Calculated properties

an O vacancy holding one H in amorphous In-Sn-Zn oxide (In:Sn:Zn = 1:1:1) was studied in r²SCAN (remark: a learned potential made the glass; not checked against measurements; in r2SCAN it would probably ionise first at some sites), where its standard deviation over sites of the lowest single-hop barrier (charge +1, from H on metal to a hydroxyl) equals 0.36 eV and its standard deviation over sites of the lowest single-hop barrier (charge +1, H moves among the metals) equals 0.49 eV.
a-InGaZnO$_4$ with interstitial F was studied in r²SCAN (remark: a learned potential made the glass; not checked against measurements; a lower hop is often missed; one hop doesn't show how mobile it is), where its standard deviation over sites of the lowest single-hop barrier (charge -1, F moves to another place) equals 0.35 eV.
Within DD-PBE0, H at an interstitial site in amorphous In-Ga-Mg oxide (In:Ga:Mg = 1:1:1 at. ratio) (remark: a learned potential made the glass; not checked against measurements; in r2SCAN it would probably ionise first at some sites) is found to have a standard deviation over sites of the lowest single-hop barrier (charge -1, H moves among the metals) of 0.33 eV.
interstitial Cl in amorphous In-Ga-Zn oxide (In:Ga:Zn = 10:1:1) was studied in DD-PBE0 (remark: a learned potential made the glass; not checked against measurements; a lower hop is often missed; one hop doesn't show how mobile it is), where its standard deviation over sites of the lowest single-hop barrier (charge -1, Cl moves to another place) equals 0.65 eV.
Within HISS, interstitial H in amorphous In-Zn oxide (In:Zn = 1:5) (remark: a learned potential made the glass; not checked against measurements) is found to have a standard deviation over sites of the lowest single-hop barrier (charge +1, the proton moves to another O) of 0.28 eV.
F at an interstitial site in amorphous In-Ga-Zn oxide (In:Ga:Zn = 2:2:1 at. ratio) was studied in DD-PBE0 (remark: a learned potential made the glass; not checked against measurements; a lower hop is often missed; one hop doesn't show how mobile it is), where its standard deviation over sites of the lowest single-hop barrier (charge -1, F moves to another place) equals 0.48 eV.